Computed values

Compound	Symmetry	Functional	Effective hole mass m_h* along the direction of largest mass [m_e]	Separation ΔE between the top valence band and the next lower band at the hole band edge [eV]	Minimum splitting between the top two valence bands near the VBM [eV]	Splitting between the spin-up and spin-down valence band maxima [eV]
ordered Mg₀.₅Hg₀.₅Se	I-42d	r2SCAN	1.04	0.04	0.00	0.00